Simulation summary

crystal  system  functional  remark  A_iso(¹³⁹La) [MHz]  ¹³⁹La dipolar hyperfine term A_dip (A∥ = A_iso + 2A_dip) [MHz]
hexagonal La₂O₃  defect pair of a N substitutional on O and a Si substitutional on La, charge +1, spin 1/2, on the O site with 6 La at a mean 2.73 Å, about Cs symmetry, nucleus: La with 6 O at 2.37 to 2.68 Å and 1 N at 2.69 Å, 2.69 Å from the atom with the most spin, mean of 2 alike  r2SCAN on HSE06 geometries  this charge is never the stable one; the isotropic part lacks core polarization  -18.4  3.15